Computed values

Calculations on W on the Nb site (W<sub>Nb</sub>) (site 1 of 3) in Ta<sub>5</sub>Nb<sub>3</sub>C<sub>4</sub> in #8 (W doping level: 16.7%) with hybrid DFT (HSE06) yield a density of states within about 0.4 eV of the Fermi level of 0.244 states/eV per atom.